First-principles data

HSE06 + spin-orbit coupling predicts that stannite-type Cu2CdSiTe4 has a relaxation-time-normalized electrical conductivity of the undoped crystal parallel to the a axis at 600 K of 0.00013 ×10¹⁸ per Ω m s, a relaxation-time-normalized electrical conductivity of the undoped crystal parallel to the a axis at 900 K of 0.0082 ×10¹⁸ per Ω m s, a ratio of c-axis electrical conductivity to relaxation time at 600 K without doping of 0.00011 ×10¹⁸ per Ω m s and a ratio of c-axis electrical conductivity to relaxation time at 900 K without doping of 0.0070 ×10¹⁸ per Ω m s.

r2SCAN + spin-orbit coupling gives orthorhombic SrPtO3 in Cmcm (remark: The undoped crystal's own electrons and holes change the coefficient by 10 μV/K or more up to 10¹⁸ per cm³ at 900 K, and the second set's often at heavier doping and lower temperature too. Those values hang on the gap, and on giving electrons and holes the same relaxation time. r2SCAN usually makes a gap too narrow. HSE06 gives these bands a gap of 2.86 eV) an undoped electrical conductivity over relaxation time at 900 K of 0.0041 ×10¹⁸ per Ω m s.

r2SCAN + spin-orbit coupling gives tetragonal Ag3CrO4Cl in P4/nmm (remark: The undoped crystal's own electrons and holes change the coefficient by 10 μV/K or more up to 10¹⁸ per cm³ at 900 K, and the second set's often at heavier doping and lower temperature too. Those values hang on the gap, and on giving electrons and holes the same relaxation time. r2SCAN usually makes a gap too narrow. HSE06 gives these bands a gap of 2.25 eV) an undoped electrical conductivity over relaxation time at 900 K of 0.0047 ×10¹⁸ per Ω m s.

HSE06 + spin-orbit coupling gives BiScSe3 in P21/m a ratio of electrical conductivity to relaxation time along the highest-conductivity axis at 600 K without doping of 0.0024 ×10¹⁸ per Ω m s, a ratio of electrical conductivity to relaxation time along the highest-conductivity axis at 900 K without doping of 0.057 ×10¹⁸ per Ω m s, an intrinsic conductivity per relaxation time σ/τ at 600 K along the second most conductive axis of 0.0015 ×10¹⁸ per Ω m s, an intrinsic conductivity per relaxation time σ/τ at 900 K along the second most conductive axis of 0.039 ×10¹⁸ per Ω m s, a σ/τ (no doping, third principal direction, T = 600 K) of 0.00057 ×10¹⁸ per Ω m s and a σ/τ (no doping, third principal direction, T = 900 K) of 0.016 ×10¹⁸ per Ω m s.

r2SCAN + spin-orbit coupling predicts that orthorhombic BaIn2Te4 in Cccm (remark: The undoped crystal's own electrons and holes change the coefficient by 10 μV/K or more up to 10¹⁸ per cm³ at 900 K, and the second set's often at heavier doping and lower temperature too. Those values hang on the gap, and on giving electrons and holes the same relaxation time. r2SCAN usually makes a gap too narrow. HSE06 gives these bands a gap of 1.40 eV) has a relaxation-time-normalized electrical conductivity of the undoped crystal parallel to the a axis at 600 K of 0.00018 ×10¹⁸ per Ω m s, a relaxation-time-normalized electrical conductivity of the undoped crystal parallel to the a axis at 900 K of 0.010 ×10¹⁸ per Ω m s, a σb/τ (undoped, 600 K) of 0.00013 ×10¹⁸ per Ω m s, a σb/τ (undoped, 900 K) of 0.0074 ×10¹⁸ per Ω m s, a ratio of c-axis electrical conductivity to relaxation time at 600 K without doping of 0.00014 ×10¹⁸ per Ω m s and a ratio of c-axis electrical conductivity to relaxation time at 900 K without doping of 0.0077 ×10¹⁸ per Ω m s.

HSE06 + spin-orbit coupling predicts that hexagonal WC in P-6m2 has an undoped electrical conductivity over relaxation time at room temperature of 120 ×10¹⁸ per Ω m s, an undoped electrical conductivity over relaxation time at 600 K of 130 ×10¹⁸ per Ω m s and an undoped electrical conductivity over relaxation time at 900 K of 130 ×10¹⁸ per Ω m s.

HSE06 + spin-orbit coupling predicts that Rb2TeI6 in Fm-3m has an undoped electrical conductivity over relaxation time at 900 K of 0.0015 ×10¹⁸ per Ω m s.

r2SCAN + spin-orbit coupling gives monoclinic AgInO(SeO4) in C2/c (remark: The undoped crystal's own electrons and holes change the coefficient by 10 μV/K or more up to 10¹⁹ per cm³ at 900 K, and the second set's often at heavier doping and lower temperature too. Those values, of which some even have their sign reversed, hang on the gap, and on giving electrons and holes the same relaxation time. r2SCAN usually makes a gap too narrow. HSE06 gives these bands a gap of 2.26 eV) an undoped electrical conductivity over relaxation time at 600 K of 0.00034 ×10¹⁸ per Ω m s and an undoped electrical conductivity over relaxation time at 900 K of 0.020 ×10¹⁸ per Ω m s.

r2SCAN + spin-orbit coupling predicts that tetragonal CdZnSn2Sb4 in I-4 (remark: The undoped crystal's own electrons and holes change the coefficient by 10 μV/K or more up to 10¹⁹ per cm³ at 300 K, up to 10¹⁹ at 600 K and up to 10²⁰ at 900 K, and the second set's often at heavier doping and lower temperature too. Those values, of which some even have their sign reversed, hang on the gap, and on giving electrons and holes the same relaxation time. r2SCAN usually makes a gap too narrow) has an undoped electrical conductivity over relaxation time at room temperature of 0.38 ×10¹⁸ per Ω m s, an undoped electrical conductivity over relaxation time at 600 K of 1.4 ×10¹⁸ per Ω m s and an undoped electrical conductivity over relaxation time at 900 K of 3.5 ×10¹⁸ per Ω m s.

r2SCAN + spin-orbit coupling predicts that rhombohedral NaNbN2 in R-3m has an undoped electrical conductivity over relaxation time at 600 K of 4e-05 ×10¹⁸ per Ω m s and an undoped electrical conductivity over relaxation time at 900 K of 0.0056 ×10¹⁸ per Ω m s.

HSE06 + spin-orbit coupling predicts that Zr3Pd4Bi4 in I-42m has a relaxation-time-normalized electrical conductivity of the undoped crystal parallel to the a axis at room temperature of 7.3e-05 ×10¹⁸ per Ω m s, a relaxation-time-normalized electrical conductivity of the undoped crystal parallel to the a axis at 600 K of 0.037 ×10¹⁸ per Ω m s, a relaxation-time-normalized electrical conductivity of the undoped crystal parallel to the a axis at 900 K of 0.37 ×10¹⁸ per Ω m s, a ratio of c-axis electrical conductivity to relaxation time at room temperature without doping of 1.7e-05 ×10¹⁸ per Ω m s, a ratio of c-axis electrical conductivity to relaxation time at 600 K without doping of 0.014 ×10¹⁸ per Ω m s and a ratio of c-axis electrical conductivity to relaxation time at 900 K without doping of 0.22 ×10¹⁸ per Ω m s.

r2SCAN + spin-orbit coupling gives monoclinic InAlSe2 in C2/c (remark: The undoped crystal's own electrons and holes change the coefficient by 10 μV/K or more up to 10¹⁸ per cm³ at 600 K and up to 10¹⁹ at 900 K, and the second set's often at heavier doping and lower temperature too. Those values, of which some even have their sign reversed, hang on the gap, and on giving electrons and holes the same relaxation time. r2SCAN usually makes a gap too narrow. HSE06 gives these bands a gap of 0.56 eV) an undoped electrical conductivity over relaxation time at room temperature of 0.0012 ×10¹⁸ per Ω m s, an undoped electrical conductivity over relaxation time at 600 K of 0.11 ×10¹⁸ per Ω m s and an undoped electrical conductivity over relaxation time at 900 K of 0.67 ×10¹⁸ per Ω m s.

HSE06 + spin-orbit coupling gives monoclinic CuAuTeSe3 in P21/m a ratio of electrical conductivity to relaxation time along the highest-conductivity axis at room temperature without doping of 0.0014 ×10¹⁸ per Ω m s, a ratio of electrical conductivity to relaxation time along the highest-conductivity axis at 600 K without doping of 0.14 ×10¹⁸ per Ω m s, a ratio of electrical conductivity to relaxation time along the highest-conductivity axis at 900 K without doping of 0.88 ×10¹⁸ per Ω m s, an intrinsic conductivity per relaxation time σ/τ at room temperature along the second most conductive axis of 0.0013 ×10¹⁸ per Ω m s, an intrinsic conductivity per relaxation time σ/τ at 600 K along the second most conductive axis of 0.11 ×10¹⁸ per Ω m s and an intrinsic conductivity per relaxation time σ/τ at 900 K along the second most conductive axis of 0.60 ×10¹⁸ per Ω m s.

r2SCAN + spin-orbit coupling predicts that orthorhombic Si2Te in Cmcm (remark: The undoped crystal's own electrons and holes change the coefficient by 10 μV/K or more up to 10²⁰ per cm³ at 300 K, up to 10²⁰ at 600 K and up to 10²⁰ at 900 K, and the second set's often at heavier doping and lower temperature too. Those values, of which some even have their sign reversed, hang on the overlap, and on giving electrons and holes the same relaxation time. r2SCAN can close a real gap. HSE06 gives these bands a gap of 0.05 eV) has a ratio of c-axis electrical conductivity to relaxation time at room temperature without doping of 7.2 ×10¹⁸ per Ω m s, a ratio of c-axis electrical conductivity to relaxation time at 600 K without doping of 8.5 ×10¹⁸ per Ω m s and a ratio of c-axis electrical conductivity to relaxation time at 900 K without doping of 12 ×10¹⁸ per Ω m s.

r2SCAN + spin-orbit coupling gives Cu2ZnSnS4 in Pmn21 (remark: The undoped crystal's own electrons and holes change the coefficient by 10 μV/K or more up to 10¹⁹ per cm³ at 600 K and up to 10²⁰ at 900 K, and the second set's often at heavier doping and lower temperature too. Those values, of which some even have their sign reversed, hang on the gap, and on giving electrons and holes the same relaxation time. r2SCAN usually makes a gap too narrow. HSE06 gives these bands a gap of 1.22 eV) a ratio of c-axis electrical conductivity to relaxation time at room temperature without doping of 0.00079 ×10¹⁸ per Ω m s, a ratio of c-axis electrical conductivity to relaxation time at 600 K without doping of 0.099 ×10¹⁸ per Ω m s and a ratio of c-axis electrical conductivity to relaxation time at 900 K without doping of 0.60 ×10¹⁸ per Ω m s.

HSE06 + spin-orbit coupling predicts that monoclinic SrCuSbOSe2 in P21/m has an undoped electrical conductivity over relaxation time at 900 K of 0.00032 ×10¹⁸ per Ω m s.